formula  space group  method  magnetic moment [μ_B/atom]
Cs2Au3Bi4  Fmmm, no. 69  r2SCAN  0.0
Sr2LuBiO6  P21/c, no. 14  r2SCAN  0.0